Calculated properties

When a neutral silver vacancy defect (site 3 of 3) in intermetallic Pt7Ag5 (C2/m) (36-atom cell) is calculated with r2SCAN meta-GGA, the mean radial shift ⟨Δr⟩ of the defect's first neighbours (negative if inward) is -0.052 Å and the max. displacement of host atoms is 0.123 Å.

We ran HISS on the (110) surface of HfZrBi (I4mm) (5.3 Å film) (remark: doubtful) and found that its density of states within about 0.2 eV of the Fermi energy is 0.738 states/eV per atom.

We ran HSE06 hybrid DFT on GaAlBAs3 (Cm) and found that its volume is 19 Å³ per atom.

We ran DFT (PBEsol) on a neutral native yttrium interstitial in Y8CP3S4 (R-3m) (32-atom cell, from the pure elements) and found that its energy of formation is 4.8 eV.

We ran DFT (PBEsol) on the (110) surface of ScVFe2 (P4/mmm) (6.2 Å film) (remark: doubtful) and found that its surface energy per unit area is 2.3 J m-2.

When intermetallic Zr7ScPb8 (Cm) is calculated with optB86b-vdW (remark: doubtful: it includes the strain energy of another functional's geometry), the ΔE_mix vs. Pnma ScPb and Pnma ZrPb is -1.189 meV atom⁻¹.

When intermetallic TaAu5 (Amm2) is calculated with EAM (force field) (remark: without LO-TO splitting), the highest-frequency Γ mode without LO–TO splitting is 118 cm-1.

We ran HSE06 hybrid DFT on intermetallic BaZnAl2 (11-20) (R-3m) (8.6 Å film) and found that its work function is 3.3 eV.

When Y2RuPt3Ga4 (P-4m2) is calculated with optB86b-vdW, the density of states within about 0.4 eV of the Fermi energy is 0.518 states/eV per atom.

We ran MACE-MPA-0 (machine-learned potential) on intermetallic AuInSn (F-43m) and found that its volume is 25 Å³ per atom.

When a neutral hafnium antisite on the scandium site in ScHfN2 (scandium hafnium nitride) (R-3m) (28-atom cell, from the pure elements) is calculated with r2SCAN meta-GGA (remark: doubtful), the energy of formation is 0.8 eV.

When HfTe2Cl2 (C2/m) is calculated with rev-vdW-DF2, the formation energy is -1.2 eV/atom.

When trinickel aluminide (001) (Pmmn) (12.8 Å film) is calculated with HSEsol, the density of states within about 0.2 eV of the Fermi energy is 0.434 states/eV per atom.

We ran HISS on a neutral Ti-on-Pd antisite in Ti2PdAl8 (P4/mmm) (44-atom cell) and found that its density of states within about 0.4 eV of the Fermi energy is 0.356 states/eV per atom.

We ran r2SCAN meta-GGA on copper incorporated on the iron sublattice in intermetallic FeIr3 (Pm-3m) (1 in 8) and found that its density of states within about 0.4 eV of the Fermi energy is 0.936 states/eV per atom, its spin polarization near the Fermi level is 17.14 %, its cell spin magnetic moment is 25.97 Bohr magnetons and its maximum site-projected spin moment is 3.269 Bohr magnetons.

We ran HSE06 hybrid DFT on intermetallic Mg3Pd2In (110) (P4/mmm) (6.6 Å film) and found that its calculated band gap E_g is 0.0 eV.